DFT results

Q: What does rev-vdW-DF2 give for the reaction Ni(tmeda)Cl2* → Ni(tmeda)Cl* + Cl* on Al/Ni-terminated NiAl(110) (tmeda: tetramethylethylenediamine) (remark: further bonds break past the saddle)?
A: The d$_{TS}$(Ni-Cl), breaking bond is 2.87 Å, the modulus of the imaginary harmonic frequency of the transition structure on a rigid slab is 63 cm⁻¹, the net QTAIM charge on the adsorbate in the transition state is -0.70 e and the change in forward activation energy on including zero-point energy is -0.02 eV.